* AlGaZn2 (P4/mmm, #123): DFT (r2SCAN) principal EFG component V_zz at the Zn site 0.82 ×10²¹ V/m², asymmetry parameter of the electric field gradient at Zn 0.05, magnitude of C_Q(Zn) 2.43 MHz, highest ν_NQR(Zn) 0.729 MHz, principal EFG component V_zz at the Ga site 2.11 ×10²¹ V/m², asymmetry parameter of the electric field gradient at Ga 0.00
* Cu4ScSe4 (I-42m, #121): DFT (r2SCAN) plasma energy ħω_p 2.41 eV, rms Fermi velocity ⟨v_F²⟩^(1/2) 2.89 ×10⁵ m/s, product of resistivity and mean free path 25.5 ×10⁻¹⁶ Ω m², lowest plasma frequency ω_p 2.40 eV, ω_p,max 2.41 eV, figure of merit ρλ along the optimal transport axis 25.5 ×10⁻¹⁶ Ω m²
* BiClSb (C2/m, #12): r²SCAN+rVV10 CBM effective mass 0.25 m0
* FNa5O16Si4Sm4 (I-4, #82): DFT (r2SCAN) m_e* in the ab plane 0.52 m0, m_e*[001] 0.55 m0
* Bi2F7O2 (C2/m, #12): r²SCAN+rVV10 Bi-6s N(E_F) per eV per Bi atom 0.27, Bi-6p N(E_F) per eV per Bi atom 0.012, O-2p N(E_F) per eV per O atom 1.63, F-2p N(E_F) per eV per F atom 0.18
* Rb2BaNpTe4 (P2/m): r²SCAN+rVV10 electron DOS mass m_de 7.1 m0, effective density of states in the conduction band at 300 K 4.8e+20 cm^-3, CB1–CB2 separation within the CBM spin channel 0.00 eV, hole effective mass m_p* 1.2 m0, m_h* (DOS) 1.9 m0, effective DOS N_v (T = 300 K) 6.6e+19 cm^-3
* Ba2GeIn4Sn3 (P-4m2, #115), 119Sn Mössbauer spectrum: DFT (r2SCAN) site-averaged isomer shift δ_IS (CaSnO3 or SnO2 reference) 2.11 mm/s
* Ga6S15Sr5Zn (Ama2, #40): hybrid DFT (HSE06) computed minimum vertical gap between the valence and conduction bands 3.61 eV, computed E_g (with SOC) 3.59 eV
* Zr5Rh4Zn (P4/mmm): DFT (r2SCAN) perceptual lightness L* 77, CIELAB a* 3, yellowness (b*) 14, C* 15
* Dy4S4Te3 (C2/m, #12): r²SCAN+rVV10 electron DOS mass m_de 1.0 m0, effective density of states in the conduction band at 300 K 2.7e+19 cm^-3, energy distance from the lowest conduction band to the next 0.81 eV, hole effective mass m_p* 0.72 m0, m_h* (DOS) 1.9 m0, effective DOS N_v (T = 300 K) 6.5e+19 cm^-3
* Ag2Au9La3 (Immm, #71): DFT (r2SCAN) hyperbolic bandwidth 0.00 eV, average imaginary part of the interband relative permittivity (800–2500 nm) 42
* O3RhTb (Pnma, #62): hybrid DFT (HSE06) (remark: 4f levels left out) computed minimum vertical gap between the valence and conduction bands 2.58 eV
* CaGe2IrZn (I-4m2, #119): DFT (r2SCAN) modulus of elasticity in shear 37.8 GPa, Young's modulus 101 GPa, transverse contraction ratio 0.33, density 8.10 g/cm³, hydrostatic bulk modulus 98.2 GPa, universal elastic anisotropy (A_U) 0.45
* AsAuMnO (P4/nmm, #129): DFT (r2SCAN) density of states at the Fermi level with spin-orbit coupling 0.41 per eV per atom
* BaSr2(BO3)2 (C2/m): DFT (r2SCAN) compression modulus 49 GPa
* AgCuSe2 (Immm, #71): r²SCAN+rVV10 enthalpy of formation -0.05 eV atom⁻¹
* GeNbY (P4/nmm, #129): DFT (r2SCAN) intensity reflection coefficient at 450 nm 55 %, intensity reflection coefficient at 550 nm 48 %, intensity reflection coefficient at 633 nm 48 %, intensity reflection coefficient at 650 nm 49 %
* Co4Ga5Mn (P4/mmm, #123): DFT (r2SCAN) Mn-3d N(E_F) per eV per Mn atom 0.62, Co-3d N(E_F) per eV per Co atom 0.48, Ga-4s N(E_F) per eV per Ga atom 0.014, Ga-4p N(E_F) per eV per Ga atom 0.14
* BaIn6Sn (P4/mmm, #123): DFT (r2SCAN) interband part of Im ε(ω) at a photon energy of 0.5 eV 67, interband part of Im ε(ω) at a photon energy of 0.75 eV 32, interband part of Im ε(ω) at a photon energy of 1 eV 29, interband part of Im ε(ω) at a photon energy of 1.25 eV 24, interband part of Im ε(ω) at a photon energy of 1.5 eV 28, interband part of Im ε(ω) at a photon energy of 2 eV 28
* FeMn3W2 (P63/mmc, #194): DFT (r2SCAN) W-5d N(E_F) per eV per W atom 0.56, Mn-3d N(E_F) per eV per Mn atom 0.48, Fe-3d N(E_F) per eV per Fe atom 0.61
* Zr2Au6Al (C2/m): DFT (r2SCAN) Zr 4d orbital occupancy per atom 3.1, occupied Zr 4d band centre relative to E_F -3.06 eV, Au 5d orbital occupancy per atom 9.6, occupied Au 5d band centre relative to E_F -5.29 eV, Al 3p orbital occupancy per atom 2.5, occupied Al 3p band centre relative to E_F -4.24 eV
* Cl8Na5V (Cmmm, #65): r²SCAN+U+rVV10 Weiss temperature -1.0 K
* MgSn (Pmmn, #59): DFT (r2SCAN) Sn-5s N(E_F) per eV per Sn atom 0.070, Sn-5p N(E_F) per eV per Sn atom 0.41
* Ag2F14MgZr2 (C2/m, #12): DFT (r2SCAN) Ag 4d orbital occupancy per atom 9.3, occupied Ag 4d band center relative to the valence band maximum -2.05 eV, Zr 4d orbital occupancy per atom 1.5, occupied Zr 4d band center relative to the valence band maximum -4.25 eV, F 2p orbital occupancy per atom 5.6, occupied F 2p band center relative to the valence band maximum -3.13 eV